[DD-PBE0 on HSE06 geometries] baddeleyite (ZrO₂), complex formed by a Cl atom occupying an O lattice site and a Sc atom occupying a Zr lattice site (Cl_O–Sc_Zr), charge +1, spin 1/2, on the O site with 3 Zr at a mean 2.09 Å, about C1 symmetry, nucleus: Zr with 6 O at 2.03 to 2.28 Å and 1 Cl at 2.54 Å, 4.92 Å from the atom with the most spin (remark: this charge is never the stable one): quadrupole coupling eQVzz/h of ⁹¹Zr = -38.5 MHz, net spin on the atom (in its Voronoi cell) = 0.015 electrons